First-principles data

* potarite (PdHg) [P4/mmm]: PBEsol + Boltzmann transport with electron-phonon scattering (remark: the same calculation in r2SCAN missed its lab check on Hall coefficients for a constant mean free path) initial slope dρ_H/dB of the ordinary Hall resistivity for B ∥ a at 295 K (negative if electron-like) -0.416 ×10⁻¹⁰ m³/C, ordinary Hall coefficient R0 in the low-field limit (T = 295 K, H ∥ c, negative for electrons) 0.698 ×10⁻¹⁰ m³/C, ordinary Hall coefficient R0 in the weak-field limit at 295 K, averaged over directions (negative for electron-like carriers) -0.045 ×10⁻¹⁰ m³/C
* ScCl₂(ads) → ScCl(ads) + Cl(ads) on Al₃Sc(111) with mixed Al/Sc termination: RPBE//rev-vdW-DF2 (remark: the top lies below the separated reactants or products) activation barrier relative to the adsorbed reactant 0.90 eV
* dissociative electron attachment to gas-phase Ir(CO)₃(NO) producing Ir(CO)₂(NO)⁻ and CO: ωB97M-V//ωB97X-D3(BJ) (remark: not checked against measurements) thermochemical threshold at 0 K -0.89 eV
* hydroxylated α-quartz SiO₂(0001) with 9.7 geminal silanols per nm², etch step (*O)2SiF2 + HCOOH(g) → (*O)SiF2(OCHO) + *OH (HCOOH breaking the Si-O back bond), periodic surface cell, 1.44 nm² in area: r²SCAN+rVV10 (remark: this method missed its lab check on barriers) intrinsic activation energy (relative to the adsorbed reactant) 1.80 eV, saddle-point energy relative to the separated reactants 1.02 eV, activation energy of the reverse reaction 0.45 eV
* a-HfO₂ surface, no adsorbates, ligand transfer O* + CCl4 → O-CCl3* + Cl*, which hands Cl to a top Hf atom (originally bonded to 5 O), periodic surface cell, 1.19 nm² in area: HSE06-D3(BJ)//r²SCAN+rVV10 (remark: not checked against measurements; one patch of a glass that a learned potential made) reactant adsorption energy before reaction (negative means binding) -0.98 eV, reaction energy referenced to the separated reactants -2.22 eV
* an adlayer of Al(CH3) on Rh(211), 1.07 nm² cell: optB88-vdW//rev-vdW-DF2 (remark: not checked against measurements) ΔEf per adsorbate at 0.9 nm^-2 vs. Al(s), CH₄(g), H₂(g), mean -2.07 eV, ΔEf per adsorbate at 3.7 nm^-2 vs. Al(s), CH₄(g), H₂(g), mean -2.04 eV, ΔEf per adsorbate at 5.6 nm^-2 vs. Al(s), CH₄(g), H₂(g), mean -1.83 eV, ΔEf per adsorbate at 7.5 nm^-2 vs. Al(s), CH₄(g), H₂(g), mean -1.68 eV, ΔEf per adsorbate at 8.4 nm^-2 vs. Al(s), CH₄(g), H₂(g), mean -1.64 eV, ΔEf per adsorbate at 9.4 nm^-2 vs. Al(s), CH₄(g), H₂(g), mean -1.54 eV
* CF₃COOH/θ-TaN(0001), bare Ta termination, non-dissociative adsorption, θ = 1.12 nm⁻²: r²SCAN+rVV10 (remark: the surface is metastable, as it has a lower form; at best metastable, as a reacted form is lower in r2SCAN+rVV10) closest bonding distance of adsorbate O to surface Ta 2.12 angstrom, closest bonding distance of adsorbate C to surface Ta 2.18 angstrom, largest change in C-O bond length on adsorption 0.286 angstrom, maximum adsorption-induced C–C bond length change -0.033 angstrom, largest change in C-F bond length on adsorption 0.020 angstrom
* monoclinic ZrO2 [P21/c], interstitial F next to interstitial H, charge +1, spin 1/2, about C1 symmetry, nucleus: O with 1 F at 2.14 Å, 3 Zr at 2.19 to 2.23 Å and 1 O at 2.25 Å, with the most spin: DD-PBE0 on HSE06 geometries isotropic ¹⁷O HFCC -58.2 MHz, anisotropic part b of the ¹⁷O hyperfine interaction (A∥ = a_iso + 2b) -114 MHz, CQ(¹⁷O) -11.4 MHz, Voronoi spin population of the atom 0.711 electrons
* Si(100)-(2×1), with one H on each dimer atom, Si2H6 adsorbed, 1.18 nm² cell: transition-state theory on HSE06-D3(BJ)//r²SCAN+rVV10 (remark: not checked against measurements) log10 k_des (k_des in s⁻¹) for desorption of the intact molecule at 150 °C 10.5, log10 k_des (k_des in s⁻¹) for desorption of the intact molecule at 250 °C 11.5, log10 k_des (k_des in s⁻¹) for desorption of the intact molecule at 350 °C 12.1, log10 k_des (k_des in s⁻¹) for desorption of the intact molecule at 450 °C 12.6
* the gas-phase ligand exchange Rh(CH2CHCH2)(CO)2 + Si2H6 → RhH(CO)2 + CH2CHCH2SiH2SiH3: ωB97X-D3(BJ) first reactant's reacting Rh–C bond length 2.17 angstrom, Mayer bond index for the Rh-C bond that reacts in the first reactant 1.51, Hirshfeld atomic charge on rhodium in reactant 1 0.16 e, R_Si–H (reacting bond in reactant 2) 1.49 angstrom, Mayer bond order in reactant 2 of the Si–H bond involved in the reaction 0.95, net atomic charge of the reacting Si in reactant 2 by Hirshfeld partitioning 0.2 e
* extra Mo atom in hydrogenated amorphous silicon carbide (SiC:H) with 42% H, mean of per-cell minimum-energy sites: HSE06 on r²SCAN geometries (remark: not checked against measurements; the glass is a bond-switching model) transition level ε(1+/2+) measured from the VBM 0.34 eV, transition level ε(0/1+) measured from the VBM 1.20 eV
* α-Al2O3 [R-3c], Ga on Al's site, net spin 0 μB at charge 0 and 1 μB at charge -1: HISS (remark: one charge is never the lowest (negative U); such values missed their lab check) vertical defect-to-conduction-band transition energy, initial charge -1 3.01 eV, vertical PL energy, valence band hole captured by the defect at q = -1 6.43 eV
* hydroxylated bixbyite In2O3(111), with 3.4 bridging OH per nm², reaction O-H* + Sn(iPr)(NMe2)3 → O-Sn(iPr)(NMe2)2* + HNMe2 (first ligand exchange), 1.78 nm² cell: r²SCAN+rVV10 R(H-N) in the transition-state geometry, new bond 1.26 angstrom, R(Sn-O) in the transition-state geometry, new bond 2.23 angstrom, TS bond length of the O–H bond that is cleaved 1.22 angstrom, TS bond length of the Sn–N bond that is cleaved 2.16 angstrom, lower bound on the magnitude of the imaginary frequency at the transition state 478 cm⁻¹
* H2O adsorbed on Ge(100)-(2×1), with one OH and one H on each dimer, and every OH on the same side of the row, coverage 0.78 per nm², intact: r²SCAN+rVV10 slab deformation energy 0.08 eV, deformation energy of the adsorbate 0.02 eV, adsorbate-surface interaction energy relative to the deformed fragments -0.81 eV, nonlocal correlation contribution to the adsorption energy (dispersion) -0.11 eV, adsorption-induced change in zero-point energy 0.09 eV, highest harmonic wavenumber of the adsorbate 3850 cm⁻¹
* β-silicon carbide, F at an interstitial site, atoms exchanged with reservoirs of the pure elements: rev-vdW-DF2 with HSE06 band edges (remark: a lower state may be missing; not checked against measurements) defect formation enthalpy with the Fermi energy at midgap 1.89 eV, favoured charge state with the Fermi energy at the middle of the band gap -1 e
* Al(001)/P4mm-KNbO₃(001)/Al(001) junction in short circuit, 16 cation planes thick, ending in NbO2 below and KO above, fcc Al strained to fit the film, abrupt single-domain model, polarized toward the top interface, planes counted from the interface that the polarization points away from: r²SCAN+rVV10 (remark: not checked against measurements; an electrode reconstructed) layer-resolved out-of-plane cation–anion polar shift (cation layer 7) 0.15 angstrom, layer-resolved out-of-plane cation–anion polar shift (cation layer 8) 0.08 angstrom, layer-resolved out-of-plane cation–anion polar shift (cation layer 9) 0.12 angstrom, layer-resolved out-of-plane cation–anion polar shift (cation layer 10) 0.07 angstrom, layer-resolved out-of-plane cation–anion polar shift (cation layer 11) 0.08 angstrom, layer-resolved out-of-plane cation–anion polar shift (cation layer 12) 0.04 angstrom
* boron-doped wurtzite GaN (4.17% of cation sites), ε = -2% (biaxial), (0001) film, Ga₄₆B₂N₄₈ SQS supercell, collective wurtzite-to-wurtzite inversion via the layered-hexagonal geometry: DFT-PBEsol (remark: the same calculation in r2SCAN+rVV10 missed its lab check; real films switch at far lower fields) intrinsic coercive field from max. dE/dP along the path, forward switching 47.9 MV/cm, intrinsic Ec from the steepest slope of the path (backward) 47.7 MV/cm
* gaseous In(OEt)3⁺, doublet, cation of: triethoxoindium: ωB97X-D3(BJ) length of the shortest bond between central In and ligand O 1.917 angstrom, largest In–O separation between centre and ligand 2.248 angstrom, O-In-O bond angle (min.) 94 degrees, largest O–In–O bond angle 169 degrees
* vitreous ZrSiO₄, reaction Si-O + H2O → Si-OH + H-O of one molecule with one Si-O bond, single typical site, bond length 1.67 Å, target Si coordination: 4 O, leaving O coordination: 1 Si and 2 Zr, angles to the bond at O: 126°, 129°: PBE0-D3(BJ) on r²SCAN+rVV10 geometries (remark: a learned potential made the glass; the attacked bond doesn't fully break) calculated zone-center band gap of the transition-state supercell 6.15 eV, calculated band gap Eg of the simulation cell (Γ point, product) 6.14 eV
* amorphous InGaZnO₄ quenched at 270 K/ps, O atom (bonded to 1 In and 2 Ga; to 1 In and 3 Ga without the defect; 2.96 Å from the defect) at interstitial H (charge +1; as a hydroxyl; nearest metals Ga at 2.5 Å, Ga at 2.6 Å, Ga at 2.7 Å, In at 2.8 Å and Zn at 2.8 Å): HSE06 on r²SCAN geometries (remark: such values missed their lab check; a learned potential made the glass) ¹⁷O NMR quadrupolar coupling parameter C_Q 4.05 MHz
* reaction Ti(CH3)(Cp)* → Ti(Cp)* + CH3* on Si-terminated C49-TiSi2(021) (axes a < c < b): r²SCAN+rVV10//rev-vdW-DF2 (remark: this method puts whole depositions too far uphill) energy change of the surface reaction, each species adsorbed on its own -1.30 eV
* formation of the AlH₂⁺/Cl⁻ ion pair in electron collisions with free AlH₂Cl molecules: r²SCAN-D4//ωB97X-D3(BJ) (remark: not checked against measurements) thermochemical threshold at 0 K 8.77 eV
* gas-phase reaction HfF4(PMe3) → HfF4 + PMe3: PBE0-D3(BJ) d(Hf-P) to the leaving ligand in the reactant 2.837 angstrom, summed Wiberg-Mayer bond order to the departing ligand 0.38, k_rel (relaxed force constant) of the bond undergoing dissociation 67 N/m, Bader charge of the leaving ligand in the reactant 0.15 e, vertical electronic dissociation energy (unrelaxed fragments) 128 kJ/mol
* surface reaction BN(ads) → B(ads) + N(ads) on Si-terminated NbSi₂(10-12): harmonic transition-state theory on rev-vdW-DF2 (remark: this method missed its lab check on barriers; the surface itself rearranges) log10 k_fwd (s⁻¹) at 200 °C 3.4, log10 k_fwd (s⁻¹) at 300 °C 5.1, log10 k_fwd (s⁻¹) at 400 °C 6.3, log10 of the reverse rate constant in s⁻¹ at 300 °C, per site at unit coverages 4.4